Computed values

Crystal & Case & Theory & Remark & Result \\
\hline
gas-phase dissociative electron attachment e⁻ + SeCl(NHtBu) → SeCl⁻ + NHtBu & - & CCSD(T)//ωB97X-D3(BJ) & not checked against measurements & thermodynamic energy threshold E_thr at 0 K 0.14 eV \\
reaction 1/3 [CuCl]3(g) + 1/2 CH3CH(CH3)OH(g) → Cu(s) + 1/2 CH3C(CH3)O(g) + HCl(g) & - & r2SCAN+rVV10//rev-vdW-DF2 & this method missed its lab check, putting depositions too far uphill & reaction energy (electronic) 0.09 eV; Gibbs reaction energy at 200 °C, all gases at 1 bar each -0.44 eV; Gibbs reaction energy at 300 °C, all gases at 1 bar each -0.53 eV; Gibbs reaction energy at 400 °C, all gases at 1 bar each -0.62 eV \\
transition state in the aqueous cleavage of the Ge-H bond of Ge(GeH3)3-H (a cluster model of germanium) by HF2⁻ with NH4⁺ & 3 further explicit waters, etchant at 1 mol/L, its parts already together, direct path with no adduct; at this point: Ge-F forms, Ge-H breaks and H transfer & B3LYP-D4/C-PCM & - & interatomic distance r(Ge-H) for the bond to the departing group 1.941 angstrom; absolute value of the imaginary frequency 521 cm⁻¹; length of the partially formed Ge-F bond 2.066 angstrom; bond angle between the attacking and departing groups 176 degrees \\
all-amorphous HfO2-on-InGaZnO4 stack & Hf atom (bonded to 6 O at 1.98 to 2.34 Å; 2.3 Å from the defect's centre; 0.8 Å into the amorphous HfO2 from the interface) at an O vacancy (charge 0; 1.9 Å into the amorphous HfO2 from the interface) in a stack & r2SCAN ΔSCF on HSE06 geometries & atoms' shifts narrowly missed their lab check; one small model of the interface; includes a wider rearrangement of the stack; atoms move off their sites; the carrier is trapped on other atoms nearby; the frozen core made Hf's shifts 21% too large in test molecules & change in the same atom's Hf 4f binding energy on introducing the defect -0.21 eV \\
clean α-Al2O3(0001) slab & Cl atom (bonded to Nb, and to Al of the surface; one of 3 alike) of intact adsorbed NbCl5, at a coverage of 0.73/nm² & HSE06 ΔSCF on r2SCAN+rVV10 geometries & not checked against measurements; at best metastable, as a reacted form is lower & ΔBE Cl 2p3/2 vs. gaseous NbCl5 reference averaged over 5 Cl atoms bonded to Nb -1.18 eV \\
the reaction SiF3N(CH3)2* → SiF2N(CH3)2* + F* on Si-terminated HfSi(210) (axes b < c < a) & - & optB88-vdW//rev-vdW-DF2 & the same calculation in rev-vdW-DF2 missed its lab check; the barrier may be too low, as DFT didn't follow the whole path; DFT didn't follow the whole path & barrier height from the adsorbed reactant to the transition state 0.20 eV; Ea,app (from the gas-phase reactant) -0.81 eV \\
gaseous GeF(hmds) & name: (bis(trimethylsilyl)amido)fluorogermanium & binary-encounter-Bethe (BEB) theory on Hartree-Fock orbitals with an ωB97M-V threshold & not checked against measurements & electron kinetic energy at the ionisation cross-section peak (E_peak) 74 eV \\
formation of neutral [Mn(C3H2O4)(H2O)4] and H⁺ from the [Mn(C3H3O4)(H2O)4]⁺ cation in water & ligand, in any protonation state: malonate & LC-ωPBE-D3(BJ)/SMD//B3LYP-D4 with no outer waters and a literature proton hydration energy & the same calculation in ωB97M-V/SMD missed its lab check; the method's mean absolute error on like measurements is 4.1 log units & −log Ka at 25 °C 3.0 \\
amorphous InGaZnO_x (In/Ga/Zn molar ratio 2/3/1) & O atom (of a hydroxyl; neighbours Ga at 1.87 Å (which has 4 O), In at 2.19 Å (6 O); H at 0.989 Å; 0.99 Å from the defect) at interstitial H (charge -1; as a hydroxyl; nearest metals Ga at 2.5 Å, In at 2.7 Å, In at 2.8 Å, In at 3.0 Å and Ga at 3.0 Å) & r2SCAN ΔSCF & a learned potential made the glass; it may ionize in a larger cell; metals trap two of the electrons, and in HSE06 such forms are almost never as stable as charge +1; without the cell's charged background, about 0.2 eV higher per unit of positive charge & O 1s core-level binding energy shift relative to the O average in the defect-free film 0.65 eV \\
bare rutile SnO2(110) & ordered monolayer of the phosphonic acid C11H25O3P (R-PO(OH)2 → RPO3H* + H*, R = undecyl, H* on a surface anion), 2.33 molecules per nm², 1 per cell & rev-vdW-DF2 & this kind of calculation missed its lab check; sensitive to the slab's thickness; such tilts were far too large; protons moved, so the layer isn't quite the equation's product & chain tilt angle from the surface normal 65 degrees \\
product complex of the gas-phase abstraction MoH2(EtCp)2 + H → MoH(EtCp)2 + H2 & S = 1/2 & ωB97X-D3(BJ) & - & scissile Mo–H bond distance 4.10 angstrom; bond order (Mayer) of the Mo–H bond broken on going from reactants to products 0.02; hydrogen–hydrogen distance for the bond formed by the reaction 0.76 angstrom; MBO(H–H) for the bond made in the reaction 0.97 \\
(101) surface of α-cristobalite SiO2 with 4.9 Q³ silanols per nm² & reaction O-H* + O-AlMe2* → (O)2AlMe* + CH4 (later ligand exchange; following O-H* + AlMe3 → O-AlMe2* + CH4; the grafted Al is bonded to one O and one OH of the surface), 1.63 nm² surface cell & HSE06-D3(BJ)//r2SCAN+rVV10 & r2SCAN+rVV10 missed its lab check on barriers & energy barrier 0.61 eV; backward activation energy from the adsorbed product complex 1.47 eV \\